Simulation summary

When Lu4Ag2LiCuS8 (Cm) is calculated with PET-OMAD-S (machine-learned potential), the formation energy is -1.35 eV per atom.

We ran LDA on an isolated sheet of NbMoS4 (C2/m) (layer number N = 1) (remark: doubtful: it includes the strain energy of another functional's geometry) and found that its formation energy is -1.08 eV per atom.

We ran r²SCAN+rVV10 on Ti2NbN3 (I4/mmm) (remark: doubtful: it includes the strain energy of another functional's geometry) and found that its formation energy is -1.71 eV per atom.

We ran PBE+D3(BJ) on Ga3Se2S (Cm) and found that its formation energy is -0.62 eV per atom.